Simulation summary

Crystal  Space group  Method  Result
PbHgS2  P3m1  PBEsol  density 6.616 g/cm³; mean distance to the nearest neighbour 2.612 Å; lattice constant a 4.191 Å; lattice constant c 7.787 Å; mean distance from the Hg site to its 4 nearest neighbours 2.557 Å
InGa2N3  P3m1  PBEsol  density 6.464 g/cm³; mean distance to the nearest neighbour 1.969 Å; lattice constant a 3.289 Å; lattice constant c 8.125 Å; mean distance from the N site to its 4 nearest neighbours 2.022 Å